When FeNiB2 (010) [#31] (5.1-Å-thick slab) is calculated with GGA-PBE (remark: doubtful: it includes the strain energy of another functional's geometry), the surface energy is 2.64 J/m2.

We ran GGA-PBEsol on a neutral Se vacancy (next to 3 Bi and 3 Sb) in a sheet of BiSbSe3 (35-atom cell) and found that its ionization energy is 5.00 eV.

When a thin film exposing the (001) face of ordered Mg0.5Zn0.5O (film thickness ~9 Å, {100}-oriented with respect to the parent cubic axes, Sn in place of the outermost Zn) is calculated with GGA-PBE, the mean distance to the nearest neighbour is 2.115 Å, the height between the outermost atoms is 8.594 Å and the distance from a replaced site to the nearest atom of the rest of the film is 2.318 Å.

When ordered Hf0.5Zr0.5O2 (110) [#88] (5.4-Å-thick slab) is calculated with GGA-PBE, the electron affinity is 2.22 eV.

When a thin film exposing the (010) face of BeNi3Al2 (film thickness ~12 Å, {110}-oriented with respect to the parent cubic axes, Ga in place of the outermost Al) is calculated with GGA-PBE, the density of states within about 0.2 eV of the Fermi level is 0.521 states/eV per atom.

We ran PBE+D3(BJ) on substitutional sulfur on the bromine site in Cu2SeBr [#160] (1 in every 7 substituted) (remark: doubtful: it includes the strain energy of another functional's geometry) and found that its substitution energy is 0.18 eV.

We ran SevenNet-l3i5 (machine-learned potential) on substitutional gallium on the silicon site in CePd2Si2 [#139] (doped at 1 in 10, biaxially strained by -1.6% in the (001) plane) and found that its substitution energy is 0.47 eV.

When SnGeSi2O8 [#6] is calculated with GGA-PBEsol, the mean electron mass is 0.33 m_e.